Simulation summary

r2SCAN+rVV10 gives β-zirconium diiodide a calculated density of 5.94 g/cm³, a formation energy with respect to competing phases of -58 meV atom⁻¹ and a cohesion energy of 4.01 eV per atom.